DFT results

With r2SCAN+rVV10, we obtain for Mg5MnSb4 (space group P3m1) (at 300 K) a 50% quantile of the κ_L-weighted phonon frequency distribution of 44 cm^-1 and a 90% quantile of the κ_L-weighted phonon frequency distribution of 90 cm^-1. Calculations on Al2GaN3 (space group #9) (at 300 kelvin) with r²SCAN yield a 50% quantile of the κ_L-weighted phonon frequency distribution of 100 cm^-1 and a 90% quantile of the κ_L-weighted phonon frequency distribution of 219 cm^-1.